First-principles data

## the reaction SiCl3OC(CH3)(CHC(CH3)(O))* → acac* + SiCl3* on Ru/Si-terminated CsCl-type RuSi(110), acac: acetylacetonate
rev-vdW-DF2 results
remark: not checked against measurements; a lower, chelated state may have been missed
reaction energy E_rxn, non-interacting separate adsorbates: -0.67 eV

## a-Al₂O₃ with an OH site density of 7.2 sites/nm², reaction WF6 → WF5* + F* at a full inhibitor layer of aniline (bound by aniline + OH* → C6H6N* + H2O; 4.5 per nm²), less one molecule per cell,, surface cell area 1.11 nm²
HSE06-D3(BJ)//r2SCAN+rVV10 results
remark: not checked against measurements; one patch of a glass that a learned potential made; the slab has a lower form
reaction energy to the adsorbed products, relative to the separated reactants: -0.33 eV

## a-SiO₂ with an OH site density of 4.1 sites/nm², reaction Ru(acac)2(CO)2 → Ru(acac)2(CO)* + CO (Ru(acac)2(CO)2 = bis(acetylacetonato)dicarbonylruthenium) at a full inhibitor layer of (dimethylamino)trimethylsilane (bound by SiMe3(NMe2) + H* → SiC3H9* + C2H7N; 2.8 per nm²), surface cell area 1.45 nm²
HSE06-D3(BJ)//r2SCAN+rVV10 results
remark: not checked against measurements; one patch of a glass that a learned potential made; the separated products may be too high; the slab has a lower form
reaction energy from the separated reactants to the separated products: 2.18 eV

## reaction Mo((CH3)3CNH)((CH3)3CN)(NH2)* → Mo((CH3)3CN)2(NH2)* + H* on Mo/N-terminated β-Mo2N(001)
optB88-vdW//rev-vdW-DF2 results
remark: this method puts whole depositions too far uphill; the program warned about an electronic state
reaction energy E_rxn, non-interacting separate adsorbates: -0.27 eV

## reaction Mo((CH3)3CN)2(N(CH3)2)* → Mo((CH3)3CN)(N(CH3)2)* + (CH3)3CN* on Mo(110)
rev-vdW-DF2 results
remark: this method puts whole depositions too far uphill
reaction energy E_rxn, non-interacting separate adsorbates: -1.03 eV

## the reaction CH2CHCHCH2O* → CH2CHCHCH2* + O* on Ru(0001)
optB88-vdW//rev-vdW-DF2 results
remark: not checked against measurements
reaction energy E_rxn, non-interacting separate adsorbates: -0.89 eV

## splitting of chemisorbed WBr₄ into adsorbed WBr₃ and a bromine adatom on Si-terminated WSi₂(112) with the tetragonal structure
optB88-vdW//rev-vdW-DF2 results
remark: this method puts whole depositions too far uphill; the surface itself rearranges
reaction energy E_rxn, non-interacting separate adsorbates: -1.94 eV

## elementary step SiClF₃* + * → SiClF₂* + F* on NbSi₂(101̄2) with Si termination
rev-vdW-DF2 results
remark: not checked against measurements
reaction energy E_rxn, non-interacting separate adsorbates: -0.42 eV

## the reaction cyclo[CH2CH2CHCHCH]* → CpH* + H* on Al/Ni-terminated NiAl(110)
RPBE//rev-vdW-DF2 results
remark: not checked against measurements
reaction energy E_rxn, non-interacting separate adsorbates: 0.14 eV

## reaction of adsorbed H₂O with adsorbed Cl to give adsorbed HCl and adsorbed OH on Al-terminated γ-TiAl(110)
r2SCAN+rVV10//rev-vdW-DF2 results
remark: not checked against measurements; the slab's lower magnetic state isn't used
reaction energy E_rxn, non-interacting separate adsorbates: 0.43 eV

## O₂_ads → 2 O_ads on Rh(111) (CH₂CHCH₂ precoverage = 2.0 nm⁻²), supercell area of 1.01 nm²
optB88-vdW//rev-vdW-DF2 results
remark: not checked against measurements
reaction energy E_rxn, non-interacting separate adsorbates: -2.67 eV

## splitting of chemisorbed SiH₂F₂ into adsorbed SiHF₂ and a hydrogen adatom on Si-terminated MoSi₂(112) with the tetragonal structure
RPBE//rev-vdW-DF2 results
remark: not checked against measurements
reaction energy E_rxn, non-interacting separate adsorbates: -1.03 eV